## step in which adsorbed Ir(CH2CHCH2)3 and adsorbed O react to give adsorbed Ir(CH2CHCH2)2(CH2CHCH) and adsorbed OH on Ir(100)
RPBE//rev-vdW-DF2 results
remark: this method puts whole depositions too far uphill
reaction energy (each species adsorbed separately): -2.76 eV

## step in which adsorbed NiCl2 and adsorbed Si react to give adsorbed NiCl and adsorbed SiCl on Ni(111)
rev-vdW-DF2 results
remark: this method puts whole depositions too far uphill
reaction energy (each species adsorbed separately): 0.13 eV

## cyclo[C(CH2O)CHCHCHCH]_ads → cyclo[C(CHO)CHCHCHCH]_ads + H_ads at the platinum (111) surface
optB88-vdW//rev-vdW-DF2 results
remark: not checked against measurements
reaction energy (each species adsorbed separately): -0.38 eV

## adsorbate-free zinc-blende ZnS(110) surface, etch step *Zn + *SH + HCl(g) → *Zn-Cl + H2S(g) (HCl turning SH into H2S; once the site has reacted with 1 HCl), 1.22 nm² surface cell
r2SCAN+rVV10 results
remark: not checked against measurements; the product is barely a minimum
reaction energy (from the separated reactants to the adsorbed products, before desorption): 0.15 eV